First-principles data

monoclinic Rb2SiF2Cl4 (C2/m, #12) by PET-MAD-S 1.6 (machine-learned potential) (remark: without LO-TO splitting) → maximum zone-center phonon frequency (no LO-TO splitting) 839 cm-1
trigonal CdClI (P3m1, #156) by r2SCAN+rVV10 (remark: without LO-TO splitting) → maximum zone-center phonon frequency (no LO-TO splitting) 189 cm-1
orthorhombic Ti3Te (Cmcm, #63) by DFT (PBEsol) (remark: without LO-TO splitting) → maximum zone-center phonon frequency (no LO-TO splitting) 285 cm-1
tetragonal ordered In0.5Ga0.5Bi (I-42d, #122) by PET-MAD-S 1.6 (machine-learned potential) (remark: without LO-TO splitting) → maximum zone-center phonon frequency (no LO-TO splitting) 176 cm-1
Cd5SSeTe3 (R3m) by DFT (PBEsol) (remark: without LO-TO splitting) → maximum zone-center phonon frequency (no LO-TO splitting) 268 cm-1
cubic AlRu2Si (Fm-3m, #225) by DFT (PBEsol) (remark: without LO-TO splitting) → maximum zone-center phonon frequency (no LO-TO splitting) 356 cm-1
orthorhombic ordered Ti2BiSb2.5As0.5 (Amm2, #38), (010)-plane biaxial strain: +2.4% by DFT (PBEsol) (remark: without LO-TO splitting) → maximum zone-center phonon frequency (no LO-TO splitting) 260 cm-1
beta-PtO2 (Pnnm) by WC (remark: without LO-TO splitting) → maximum zone-center phonon frequency (no LO-TO splitting) 704 cm-1; vs observed: PtO2 (α, P-3m1): highest zone-centre phonon 560 cm⁻¹ (Eg, highest of Raman-active modes only, Raman scattering)
PtAg3 (Pm-3m), at 8 GPa by DFT-LDA (remark: without LO-TO splitting) → maximum zone-center phonon frequency (no LO-TO splitting) 218 cm-1
tetragonal Al4RuZr5 (P4/mmm, #123) by DFT (PBEsol) (remark: without LO-TO splitting) → maximum zone-center phonon frequency (no LO-TO splitting) 290 cm-1
cubic Au2Mo (Fd-3m, #227) by DFT (PBEsol) (remark: without LO-TO splitting) → maximum zone-center phonon frequency (no LO-TO splitting) 296 cm-1
cubic GaRhTiMg (F-43m, #216) by PET-OMAD-S+D3(BJ) (machine-learned potential) (remark: without LO-TO splitting) → maximum zone-center phonon frequency (no LO-TO splitting) 349 cm-1
Y3GaSe2 (Immm), -2% biaxial strain in the (001) plane by r2SCAN meta-GGA (remark: without LO-TO splitting) → maximum zone-center phonon frequency (no LO-TO splitting) 214 cm-1
orthorhombic NiV (Cmmm, #65), in the VRh lattice by SevenNet-l3i5 (machine-learned potential) (remark: without LO-TO splitting) → maximum zone-center phonon frequency (no LO-TO splitting) 208 cm-1
orthorhombic Ga2NSb (Pmc2_1, #26), pressurized to 8 GPa by r2SCAN meta-GGA (remark: without LO-TO splitting) → maximum zone-center phonon frequency (no LO-TO splitting) 619 cm-1
tetragonal AgYLaCa (P4mm, #99) by optPBE-vdW (remark: without LO-TO splitting) → maximum zone-center phonon frequency (no LO-TO splitting) 144 cm-1
AlB2-type CrB2 (P6/mmm, #191), [1-100], [11-20] shear strain component = +2.25% by MACE-MPA-0 (machine-learned potential) (remark: without LO-TO splitting) → maximum zone-center phonon frequency (no LO-TO splitting) 935 cm-1
cubic Fe2LiSi (Fm-3m, #225) by WC (remark: without LO-TO splitting) → maximum zone-center phonon frequency (no LO-TO splitting) 539 cm-1
rhombohedral ordered Ge0.5Si0.5C (R3m, #160), pressurized to 20 GPa by DFT (PBEsol) (remark: without LO-TO splitting) → maximum zone-center phonon frequency (no LO-TO splitting) 1005 cm-1
TiWNiAl (F-43m) by optB88-vdW (remark: without LO-TO splitting) → maximum zone-center phonon frequency (no LO-TO splitting) 301 cm-1
Heusler AlCu2Ti, uniaxial ε_[110] = +3%, ε_⊥ = 0 by HSE06 hybrid DFT (remark: without LO-TO splitting) → maximum zone-center phonon frequency (no LO-TO splitting) 288 cm-1
tetragonal Ga2IrRuSr (I-4m2, #119) by PET-OMat-S (machine-learned potential) (remark: without LO-TO splitting) → maximum zone-center phonon frequency (no LO-TO splitting) 240 cm-1
tetragonal Nb3Te2 (I4/mmm, #139), (001) in-plane biaxial strain of +2%, no out-of-plane cell relaxation by r2SCAN+D3(BJ) (remark: without LO-TO splitting) → maximum zone-center phonon frequency (no LO-TO splitting) 268 cm-1
cubic InMgSrBa (F-43m, #216) by PET-OMat-S (machine-learned potential) (remark: without LO-TO splitting) → maximum zone-center phonon frequency (no LO-TO splitting) 142 cm-1